BaB₂GeO₆ (R-3) was studied in r2SCAN+D3(BJ), where its calculated E_g (direct) equals 5.201 eV.
Sc₂Hf₂O₅Se₂ (I4/mmm) was studied in GGA-PBEsol, where its conduction-band effective mass equals 0.55 mₑ.
FePdPt2 (P4/mmm) was studied in HSE06, where its calculated electronic band gap equals 0.00 eV.
HSbS₂ (C2/m) (+2.4% biaxial strain in the (010) plane) was studied in PBEsol+D3(BJ), where its volume equals 19.5 Å³/atom.
smithsonite (zinc carbonate) (at 1.5 GPa) was studied in HSE06, where its calculated electronic band gap equals 5.86 eV.
Within TPSSh, ZnAl2O4 spinel (Fd-3m) (-1.5% uniaxial strain along [110]) is found to have a calculated electronic band gap of 5.19 eV.
Within r²SCAN, Ga3Al2N4Sb (R3m) (remark: doubtful) is found to have a N(E) within ~0.2 eV of E_F of 0.133 states/eV per atom.
CsRbCa₂As₂ (P4mm) (on the lattice of CsRbCa2P2) was studied in PBE0, where its calculated E_g (direct) equals 3.171 eV.
YAg₂Zn₂ (I4/mmm) (+2.4% biaxial strain in the (110) plane) was studied in HSEsol, where its volume equals 19.5 Å³/atom.
Within HISS, ScZnGaAl (Pmmm) is found to have a polycrystalline shear wave velocity of 3.809 km/s and a Debye temperature from elastic wave velocities of 488.6 K.
Within r²SCAN, NbPt (P4/nmm) is found to have an enthalpy of formation of -0.46 eV per atom.
Within GGA-PBEsol, CaZn3Ge (I4mm) is found to have a ρ_calc of 5.675 g cm⁻³, an average distance from each atom to its closest neighbor of 2.603 angstrom, a lattice constant a of 4.089 angstrom, a length of lattice vector c of 10.81 angstrom and an average Zn-site bond length (first coordination sphere) of 2.773 angstrom.